[r2SCAN meta-GGA] Rh at the (10-12)[1-210] symmetric tilt grain boundary in hcp Ru, one solute atom per 0.69 nm² (remark: not checked against measurements): free-surface segregation energy from a substitutional site in bulk Ru (negative if bound) (solute left where the cleavage finds it) = -0.16 eV